Calculated properties

compound, method, result
HfO2(110) (Fm-3m)/BaTiO3(11-20) (R3m) heterostructure, r2SCAN+rVV10 with HSE06 band edges, hole barrier from HfO2 into BaTiO3 0.115 eV; electron barrier from BaTiO3 into HfO2 1.88 eV
RuS2(100) (Pa-3)/NaCl(100) (Fm-3m) heterostructure, r2SCAN+rVV10 with HSE06 band edges, hole barrier from RuS2 into NaCl 2.93 eV; electron barrier from NaCl into RuS2 -2.01 eV
"RbMnF3(100) (Pm-3m)/AlAs(100) (F-43m) heterostructure, fit 2", r2SCAN+rVV10 with HSE06 band edges, hole barrier from RbMnF3 into AlAs -2.30 eV; electron barrier from AlAs into RbMnF3 1.21 eV
Fm-3m SrO(100) on I41/a CaMoO4(001), r2SCAN+rVV10 with HSE06 band edges, hole barrier from SrO into CaMoO4 3.21 eV; electron barrier from CaMoO4 into SrO 3.17 eV